Computed values

monoclinic HfO2 (P21/c), W on Hf's site next to a vacancy of O, on the O site with 4 Hf neighbours at a mean 2.20 Å, net spin 1 μB at charge +1 and 2 μB at charge 0
functional: HISS
remark: the host also self-traps holes; such values missed their lab check
emission linewidth at 0 K for hole capture by the 0 charge state: 0.50 eV

4H-silicon carbide, arsenic-hydrogen pair (As_Si–H_i), quasi-cubic (k) Si site, total magnetic moment 1 μB for q = +1 and 0 μB for q = 0, metastable configuration for q = 0
functional: HISS
remark: one charge is never the lowest (negative U); such values missed their lab check
full width at half maximum of the emission band at 0 K for electron capture at charge +1: 0.45 eV
emission linewidth at 0 K for hole capture by the 0 charge state: 0.45 eV

cubic diamond (carbon), selenium at a substitutional site (SeC), total spin moment of 1 μB in the +1 charge state and 0 μB in the 0 charge state
functional: HISS
remark: such values missed their lab check
full width at half maximum of the emission band at 0 K for electron capture at charge +1: 0.34 eV
emission linewidth at 0 K for hole capture by the 0 charge state: 0.36 eV